Computed values

- Tl₂MnCl₅Br in No. 107: r2SCAN volume 26.6 Å³ per atom
- ScNi₄Cu in No. 216, external pressure of 2 GPa: r2SCAN+rVV10 density of states within about 0.2 eV of the Fermi level 0.982 states/eV per atom
- CV2 in P-3m1, +2% uniaxial strain along [0001]: HSE06 theoretical band gap 0.00 eV; vs experimental value: unstrained VC0.5 (alloy, orthorhombic, Pbcn): band gap 0 eV (a metal, no gap)
- Fr2PdH6 in Fm-3m, at 4 GPa: PBEsol lowest optical phonon at the zone centre (negative if imaginary) 57.81 cm⁻¹, mean electronic relative permittivity 3.483, long-wavelength refractive index (mean over directions) 1.866, birefringence (extraordinary less ordinary index) 0.000